Compound & Space group & Case & Method & Remark & E_f [eV] \\
\hline
Mo2NbSi6 & No. 21 & neutral Nb-on-Mo antisite (NbMo), 36-atom cell, from the pure elements & r²SCAN & - & -0.28 \\
Ga3Al3N5P & Pm & neutral N vacancy (site 4 of 5), 24-atom cell, from the pure elements & TM & doubtful: it includes the strain energy of another functional's geometry & 3.11 \\
CuAgPS4 & No. 82 & neutral vacant Ag site (VAg), 35-atom cell, from the pure elements & OFR2 & doubtful: it includes the strain energy of another functional's geometry & 1.08 \\
Rb2AsP2 & No. 69 & neutral vacant P site (VP), 30-atom cell, from the pure elements & PET-OMat-S+D3(BJ) (machine-learned potential) & - & 0.62 \\
Pt3SnS2Se6 & - & neutral vacant Se site (VSe) (site 2 of 6) in a sheet, 36-atom cell, from the pure elements & LDA & doubtful: it includes the strain energy of another functional's geometry & 2.11 \\
AuRh3Y4 & No. 123 & neutral vacant Au site (VAu), 32-atom cell, from the pure elements & r²SCAN & - & 1.93 \\
Ga8N7P & No. 8 & neutral vacant Ga site (VGa) (site 5 of 6), 32-atom cell, from the pure elements & r²SCAN & - & 6.30 \\
VTi3Hf2N6 & No. 6 & neutral Hf-on-Ti antisite (Hf_Ti) (site 2 of 3), 24-atom cell, from the pure elements & r²SCAN+rVV10 & doubtful: it includes the strain energy of another functional's geometry & 0.06 \\